Formula  Space group  Functional  Result
monoclinic CrFrF₆  No. 12  r²SCAN+U  calculated least direct gap 0.94 eV; calculated band gap with spin-orbit coupling 0.91 eV
monoclinic ZnAgF₅  No. 15  DFT-r2SCAN  calculated least direct gap 0.53 eV
orthorhombic In₂CaTe₄  No. 66  DFT-HSE06  calculated least direct gap 1.82 eV; calculated band gap with spin-orbit coupling 1.34 eV; calculated least direct gap with spin-orbit coupling 1.72 eV
triclinic Cu₃AgF₇  No. 2  DFT-HSE06  calculated least direct gap 3.47 eV